First-principles data

Task: estimate the r2SCAN result for an O atom (bonded to 3 In and 1 Zn; 3.87 Å from the defect) at an O vacancy holding one H (charge -1; as H on metal; the missing O was bonded to 2 In, 1 Ga and 1 Zn; nearest metals Ga at 1.6 Å, In at 2.1 Å, In at 2.2 Å, Zn at 2.9 Å and Zn at 3.0 Å) in amorphous indium gallium zinc oxide with an atomic ratio of In:Ga:Zn = 3:2:1 (remark: not checked against measurements; a learned potential made the glass; it may ionize in a larger cell; metals trap two of the electrons, and in HSE06 such forms are almost never as stable as charge +1; without the cell's charged background, about 0.2 eV higher per unit of positive charge; with the core hole its sign may differ).
Answer: O 1s binding energy shift in the initial-state approximation, relative to the O mean in the pristine film -0.62 eV and initial-state ΔBE(O 1s) vs. the same atom without the defect -0.06 eV

Task: estimate the r2SCAN result for an O atom (bonded to 1 Ga and 2 Zn; 3.03 Å from the defect) at interstitial H (charge -1; as H on metal; nearest metals Zn at 1.6 Å, Zn at 1.8 Å, Ga at 3.1 Å, Ga at 3.2 Å and Zn at 3.3 Å) in non-crystalline Ga-Zn oxide of metal composition Ga:Zn = 1:1 (remark: not checked against measurements; a learned potential made the glass; usually not the lowest form at this charge; without the cell's charged background, about 0.2 eV higher per unit of positive charge; with the core hole its sign may differ).
Answer: O 1s binding energy shift in the initial-state approximation, relative to the O mean in the pristine film -0.36 eV and initial-state ΔBE(O 1s) vs. the same atom without the defect -0.03 eV

Q: What does r2SCAN give for an O atom (bonded to 3 Ga; 3.35 Å from the defect) at an O vacancy holding two H (charge +2; as one H on metal and a hydroxyl; the missing O was bonded to 2 Ga and 1 Zn; nearest metals Ga at 1.8 Å, Ga at 2.1 Å, Zn at 2.5 Å, Ga at 2.9 Å and Ga at 3.1 Å) in non-crystalline Ga-Zn oxide of metal composition Ga:Zn = 5:1 (remark: not checked against measurements; a learned potential made the glass; without the cell's charged background, about 0.2 eV higher per unit of positive charge; with the core hole its sign may differ)?
A: The O 1s binding energy shift in the initial-state approximation, relative to the O mean in the pristine film is 0.15 eV and the initial-state ΔBE(O 1s) vs. the same atom without the defect is 0.03 eV.

Q: What does r2SCAN give for an O atom (bonded to 1 In, 1 Ga and 1 Zn; 2.69 Å from the defect) at an O vacancy (charge +2; the missing O was bonded to 3 In; nearest metals In at 2.1 Å, In at 2.2 Å, In at 2.4 Å, Ga at 3.2 Å and In at 3.3 Å) in amorphous InGaZnO4 (a-InGaZnO4) (remark: not checked against measurements; a learned potential made the glass; without the cell's charged background, about 0.2 eV higher per unit of positive charge; with the core hole its sign may differ)?
A: The O 1s binding energy shift in the initial-state approximation, relative to the O mean in the pristine film is 0.53 eV and the initial-state ΔBE(O 1s) vs. the same atom without the defect is 0.67 eV.

Task: estimate the r2SCAN result for an O atom (bonded to 2 In and 2 Zn; 3.44 Å from the defect) at interstitial H (charge -1; as a hydroxyl; nearest metals In at 2.5 Å, In at 2.6 Å, In at 2.8 Å, In at 2.9 Å and In at 3.3 Å) in non-crystalline In-Zn oxide of metal composition In:Zn = 1:2 (remark: not checked against measurements; a learned potential made the glass; metals trap two of the electrons, and in HSE06 such forms are almost never as stable as charge +1; includes a lasting rearrangement of the glass; without the cell's charged background, about 0.2 eV higher per unit of positive charge; with the core hole its sign may differ).
Answer: O 1s binding energy shift in the initial-state approximation, relative to the O mean in the pristine film -0.14 eV and initial-state ΔBE(O 1s) vs. the same atom without the defect 0.08 eV

Task: estimate the r2SCAN result for an O atom (bonded to 3 Ga; 3.94 Å from the defect) at interstitial H (charge -1; as H on metal; nearest metals Ga at 1.6 Å, Ga at 2.9 Å, In at 3.4 Å, In at 3.4 Å and Ga at 3.5 Å) in non-crystalline In-Ga oxide of metal composition In:Ga = 1:5 (remark: not checked against measurements; a learned potential made the glass; usually not the lowest form at this charge; without the cell's charged background, about 0.2 eV higher per unit of positive charge; with the core hole its sign may differ).
Answer: O 1s binding energy shift in the initial-state approximation, relative to the O mean in the pristine film 0.24 eV and initial-state ΔBE(O 1s) vs. the same atom without the defect 0.07 eV

Q: What does r2SCAN give for an O atom (neighbours Zn at 1.95 Å (which has 4 O), Zn at 1.97 Å (4 O), Zn at 2.01 Å (4 O), Ga at 2.05 Å (3 O); 2.4 Å from the defect) at an O vacancy holding one H (charge -1; as H on metal; the missing O was bonded to 2 Ga and 1 Zn; nearest metals Ga at 1.4 Å, Ga at 1.6 Å, Zn at 1.7 Å, Zn at 3.2 Å and Zn at 3.3 Å) in non-crystalline Ga-Zn oxide of metal composition Ga:Zn = 1:5 (remark: not checked against measurements; a learned potential made the glass; it may ionize in a larger cell; metals trap two of the electrons, and in HSE06 such forms are almost never as stable as charge +1; without the cell's charged background, about 0.2 eV higher per unit of positive charge; with the core hole its sign may differ)?
A: The O 1s binding energy shift in the initial-state approximation, relative to the O mean in the pristine film is -0.16 eV and the initial-state ΔBE(O 1s) vs. the same atom without the defect is -0.63 eV.

Task: estimate the r2SCAN result for an O atom (bonded to 3 Ga; 3.72 Å from the defect) at interstitial H (charge +1; as a hydroxyl; nearest metals Ga at 2.4 Å, Zn at 2.5 Å, Ga at 2.6 Å, Ga at 3.0 Å and Ga at 3.1 Å) in non-crystalline Ga-Zn oxide of metal composition Ga:Zn = 2:1 (remark: not checked against measurements; a learned potential made the glass; without the cell's charged background, about 0.2 eV higher per unit of positive charge; with the core hole its sign may differ).
Answer: O 1s binding energy shift in the initial-state approximation, relative to the O mean in the pristine film 0.50 eV and initial-state ΔBE(O 1s) vs. the same atom without the defect 0.16 eV

Task: estimate the r2SCAN result for an O atom (bonded to 3 In and 1 Ga; 3.24 Å from the defect) at an O vacancy holding two H (charge +2; as one H on metal and a hydroxyl; the missing O was bonded to 3 In and 1 Zn; nearest metals Zn at 1.9 Å, In at 2.1 Å, In at 2.2 Å, Ga at 3.7 Å and In at 3.8 Å) in amorphous indium gallium zinc oxide with an atomic ratio of In:Ga:Zn = 2:1:2 (remark: not checked against measurements; a learned potential made the glass; without the cell's charged background, about 0.2 eV higher per unit of positive charge; with the core hole its sign may differ).
Answer: O 1s binding energy shift in the initial-state approximation, relative to the O mean in the pristine film 0.14 eV and initial-state ΔBE(O 1s) vs. the same atom without the defect 0.01 eV

Q: What does r2SCAN give for an O atom (bonded to 1 In and 3 Ga; 3.82 Å from the defect) at interstitial H (charge +1; as a hydroxyl; nearest metals Ga at 2.4 Å, In at 2.6 Å, Ga at 3.1 Å, Ga at 3.2 Å and In at 3.2 Å) in non-crystalline In-Ga oxide of metal composition In:Ga = 1:2 (remark: not checked against measurements; a learned potential made the glass; includes a lasting rearrangement of the glass; without the cell's charged background, about 0.2 eV higher per unit of positive charge; with the core hole its sign may differ)?
A: The O 1s binding energy shift in the initial-state approximation, relative to the O mean in the pristine film is 0.15 eV and the initial-state ΔBE(O 1s) vs. the same atom without the defect is 0.21 eV.

Q: What does r2SCAN give for an O atom (bonded to 1 In, 2 Ga and 1 Zn; 2.79 Å from the defect) at an O vacancy holding one H (charge +1; as H on metal; the missing O was bonded to 1 In and 2 Ga; nearest metals Ga at 1.8 Å, In at 2.3 Å, Zn at 2.8 Å, Zn at 2.8 Å and Zn at 3.1 Å) in amorphous In-Ga-Zn oxide (In:Ga:Zn = 1:2:1) (remark: not checked against measurements; a learned potential made the glass; without the cell's charged background, about 0.2 eV higher per unit of positive charge; with the core hole its sign may differ)?
A: The O 1s binding energy shift in the initial-state approximation, relative to the O mean in the pristine film is 0.63 eV and the initial-state ΔBE(O 1s) vs. the same atom without the defect is -0.07 eV.

Task: estimate the r2SCAN result for an O atom (bonded to 1 In, 1 Ga and 1 Zn; 1.94 Å from the defect) at interstitial H (charge +1; as a hydroxyl; nearest metals Ga at 2.5 Å, In at 2.6 Å, In at 2.6 Å, In at 2.8 Å and Zn at 3.2 Å) in amorphous indium gallium zinc oxide with an atomic ratio of In:Ga:Zn = 2:3:1 (remark: not checked against measurements; a learned potential made the glass; includes a lasting rearrangement of the glass; without the cell's charged background, about 0.2 eV higher per unit of positive charge; with the core hole its sign may differ).
Answer: O 1s binding energy shift in the initial-state approximation, relative to the O mean in the pristine film 0.10 eV and initial-state ΔBE(O 1s) vs. the same atom without the defect 0.16 eV